First-principles data

Calculations on the neutral v$_\text{N}$ defect (site 6 of 6) in HfZr$_{2}$N$_{3}$ (hafnium zirconium nitride) (Cm, No. 8) (supercell size: 36 atoms, reference: pure elements) with SevenNet-0 (machine-learned potential) yield an E$_{form}$ of 3.23 eV. With r2SCAN+rVV10, we obtain for the ordered Zr$_{0.5}$Ti$_{0.5}$O$_{2}$(100) surface (Pmma, No. 51) (film thickness 7.8 Å) an EA of 4.12 eV. With PBEsol, we obtain for the Al$_\text{Zr}$ defect in K$_{2}$ZrWO$_{6}$ (potassium zirconium tungsten oxide) (P4/mmm, No. 123) (1 out of 4) an a of 3.973 angstrom, a lattice parameter c of 8.144 angstrom, a mean distance between the dopant and its 6 nearest neighbours of 1.985 angstrom and a volumetric strain based on volume per atom of -2.711 %. Calculations on BaSr$_{2}$Ti$_{2}$SnO$_{9}$ (P3m1, No. 156) with MACE-MPA-0 (machine-learned potential) yield a bulk modulus B of 159 GPa.